Simulation summary

PBEsol predicts that SnZn3Se3Te in R3m has an E_form of -0.43 eV/atom.
In the lab, SrO2 (I4/mmm) shows a formation enthalpy of -153.6 kcal/mol, or -2.22 eV/atom (298 K). RPA@r2SCAN predicts that orthorhombic strontium peroxide (SrO2) in No. 71 has an E_form of -2.16 eV/atom.
r2SCAN predicts that monoclinic Sc2SnSiO7 in No. 8 has an E_form of -3.02 eV/atom.
PBEsol gives orthorhombic Ti3InO in No. 65 an E_form of -1.21 eV/atom.
LDA gives orthorhombic CuAgWS4 in No. 23 an E_form of -0.46 eV/atom.
r2SCAN predicts that hexagonal Ti3ZnN in No. 194 has an E_form of -0.91 eV/atom.
PBEsol gives Mg4CuZn in I422 an E_form of -0.09 eV/atom.
r2SCAN predicts that Cu2Sc2SeSTe2 in C2 has an E_form of -1.05 eV/atom.
LDA predicts that hexagonal Nb4RuAlN2 in No. 187 (remark: doubtful: it includes the strain energy of another functional's geometry) has an E_form of -0.83 eV/atom.
r2SCAN gives trigonal ZrMo2AlN4 in No. 156 an E_form of -0.75 eV/atom.
r2SCAN+rVV10 gives trigonal Sn5Ge4Si3 in No. 156 (remark: doubtful: it includes the strain energy of another functional's geometry) an E_form of 0.14 eV/atom.
vdW-DF2 gives Li2InAlSe3S in P1 an E_form of -1.22 eV/atom.